First-principles data

At the SCAN level, trigonal TiPb2S3Se3 [P3m1] (constrained to the TiSn2S3Se3 lattice) shows a density of states within about 0.2 eV of the Fermi level of 0.199 states/eV per atom.
At the r²SCAN level, NbTiGeSi3 [C2] shows a phonon-limited resistivity at 300 K of 12.6 μΩ cm.
According to PET-MAD-S 1.6 (machine-learned potential), PtS [P42/mmc] (+2.25% shear strain between [110] and [001]) (remark: without LO-TO splitting) has a highest zone-center phonon of 477 cm⁻¹.
At the r²SCAN level, orthorhombic zirconium ruthenium tin germanide (Zr3Ru6Sn2Ge) [Immm] shows a formation energy of -0.65 eV per atom.
At the AM05 level, tetragonal manganese palladium phosphide (MnPd5P) [P4/mmm] (constrained to the MnNi5P lattice) shows a density of states within about 0.2 eV of the Fermi level of 0.231 states/eV per atom, a spin polarisation near the Fermi level of 64.73 % and a largest spin moment on one atom of 3.454 μB.
At the QSGW level, B3 zinc oxide (under uniaxial strain of -2.4% in the [001] direction) shows a computed smallest direct gap of 3.791 eV. As measured, unstrained ZnO (zinc blende, F-43m) has a band gap of 3.27 eV.
According to LDA, Ta5Zr [Cmmm] has a computed band gap of 0.00 eV.
At the r²SCAN level, rhombohedral iron tin fluoride (FeSnF6) [R-3] shows a lowest optical phonon at the zone centre (negative if imaginary) of -609.1 cm⁻¹.
At the PET-OMat-S (machine-learned potential) level, TiTaWMo [Pm] shows a formation energy of -0.06 eV per atom.
According to PET-OMAD-S (machine-learned potential), orthorhombic titanium niobium tungsten nitride (TiNbW2N4) [Amm2] has a volume of 10.0 Å³ per atom.
At the PBEsol level, tetragonal NaGaGeO4 [I-4] shows a bulk modulus of 48 GPa.
According to LDA, monoclinic barium strontium magnesium arsenide (Ba2SrMg2As4) [C2/m] (remark: doubtful: it includes the strain energy of another functional's geometry) has a formation energy of -1.02 eV per atom.